First-principles data

We ran ωB97X-D3(BJ) on the transition state for the insertion reaction Si(CH$_3$)$_4$ + SiCl$_2$ → CH$_3$Si(CH$_3$)$_2$SiCl$_2$CH$_3$ in the gas phase (singlet path) and found that its distance between the Si and C atoms of the bond being broken is 2.24 angstrom, its Si-C Mayer bond order (breaking bond) is 0.46, its length of the forming Si–Si bond is 2.41 angstrom, its forming Si···Si Mayer bond order is 0.70, its bond-forming Si···C distance is 2.12 angstrom and its Mayer bond order of the developing silicon–carbon bond is 0.69.
When the transition state for gas-phase ligand exchange between SiH(CH$_3$)$_3$ and SiH$_4$ to give SiH$_2$(CH$_3$)$_2$ and SiH$_3$CH$_3$ (singlet path) is calculated with ωB97X-D3(BJ), the bond-forming Si···C distance is 2.11 angstrom and the Mayer bond order of the developing silicon–carbon bond is 0.60.